TbNiGe₂ (space group Cmcm) | revTPSS | density: 8.73 g/cm³ | states at Fermi level: 0.40 per eV per atom